DFT results

According to DD-PBE0 on HSE06 geometries, a technetium atom occupying a tin lattice site in cassiterite (SnO2) (charge +1, spin 1, about C2h symmetry, nucleus: Tc with 6 O at 1.94 to 1.99 Å, part of the defect and with the most spin) (remark: not checked against measurements) has a ⁹⁹Tc quadrupole coupling χ = eQV_zz/h of 50.5 MHz.